First-principles data

RbNaH₂O₂ (Pm), silver incorporated on the sodium sublattice (Ag_Na), substituted fraction x = 1/6; DFT (PBE); substitution energy: 2.22 eV
silver subfluoride (P-3m1), nitrogen incorporated on the fluorine sublattice (N_F), substituted fraction x = 1/9; DFT-LDA; substitution energy: 5.36 eV
TiO2 (Fd-3m), Ge substituting for Ti, 1 in 8; DFT (PBE); substitution energy: 4.32 eV
yttrium germanide YGe₃ (C2/c), lutetium incorporated on the yttrium sublattice (Lu_Y), substituted fraction x = 1/8; DFT (PBEsol); substitution energy: 0.29 eV
hexagonal WSi2 (P6222), V substituting for W, 1 in 9; r2SCAN meta-GGA (remark: doubtful); substitution energy: -0.93 eV
potassium manganese arsenide KMn₂As₂ (I4/mmm), copper incorporated on the manganese sublattice (Cu_Mn), substituted fraction x = 1/10; DFT (PBE); substitution energy: 0.39 eV
tetragonal Pt₃Al (P4/mbm), palladium incorporated on the platinum sublattice (Pd_Pt) (site 1 of 3), substituted fraction x = 1/24; MACE-MPA-0 (machine-learned potential); substitution energy: 0.11 eV
Fe3Co2Ni (P-3m1), Pt substituting for Ni, 1 in 6; DFT (PBE); substitution energy: -0.21 eV
Al₄Se₃S (P3m1), cadmium incorporated on the aluminum sublattice (Cd_Al) (site 4 of 4), substituted fraction x = 1/16; r2SCAN+D3(BJ); substitution energy: 1.53 eV
NbMoSe₃Te (P3m1), arsenic incorporated on the selenium sublattice (As_Se) (site 1 of 3), substituted fraction x = 1/12; LAK (remark: doubtful: it includes the strain energy of another functional's geometry); substitution energy: 1.27 eV
lead zinc sulfide PbZnS₂ (R3m), bromine incorporated on the sulfur sublattice (Br_S) (3-fold site), substituted fraction x = 1/14; r2SCAN+rVV10; substitution energy: 0.27 eV
K2Na3Br5 (I4/mmm), Rb substituting for K, 1 in 10; PET-OMat-S (machine-learned potential); substitution energy: 0.14 eV
tungsten phosphide (P-6m2), boron incorporated on the phosphorus sublattice (B_P), substituted fraction x = 1/18; DFT (PBEsol); substitution energy: 0.50 eV
LaYO3 (P3m1), Cd substituting for Y, 1 in 6; PET-OMat-S (machine-learned potential); substitution energy: 7.40 eV
2H-MoS2 (P63/mmc), Re substituting for Mo, 1 in 8; DFT-LDA (remark: doubtful: it includes the strain energy of another functional's geometry); substitution energy: 1.85 eV
Zn₂SeTe (P3m1), phosphorus incorporated on the tellurium sublattice (P_Te), substituted fraction x = 1/9; SevenNet-l3i5+D3(BJ) (machine-learned potential); substitution energy: 0.55 eV
yttrium scandium aluminum nitride YSc₃AlN₅ (R3m), carbon incorporated on the nitrogen sublattice (C_N) (site 1 of 5), substituted fraction x = 1/15; r2SCAN+D3(BJ); substitution energy: 4.43 eV
CaC2-type barium peroxide, calcium incorporated on the barium sublattice (Ca_Ba), substituted fraction x = 1/8; vdW-DF2 (remark: doubtful: it includes the strain energy of another functional's geometry); substitution energy: 0.04 eV
Hf2S2SeTe (P3m1), Zr substituting for Hf (6-fold site), 1 in 8; MACE-MPA-0 (machine-learned potential) (remark: doubtful: it includes the strain energy of another functional's geometry); substitution energy: 0.07 eV
copper(I) sulfide (Cmcm), phosphorus incorporated on the sulfur sublattice (P_S), substituted fraction x = 1/8; DFT (PBE); substitution energy: 0.54 eV
magnesium zinc oxide MgZnO₂ (Cm), lanthanum incorporated on the magnesium sublattice (La_Mg) (site 2 of 3), substituted fraction x = 1/6; DFT-LDA; substitution energy: 0.42 eV
ScIn3O6 (R3), Pb substituting for In (site 3 of 3), 1 in 12; DFT-LDA; substitution energy: 2.33 eV
Cs₄Cl₃Br (Pmmm), selenium incorporated on the bromine sublattice (Se_Br), substituted fraction x = 1/4; MACE-MPA-0+D3(BJ) (machine-learned potential); substitution energy: 2.97 eV
InGaBAs₃ (P3m1), selenium incorporated on the arsenic sublattice (Se_As) (next to 3 B and 1 Ga), substituted fraction x = 1/12; DFT (PBE); substitution energy: -0.43 eV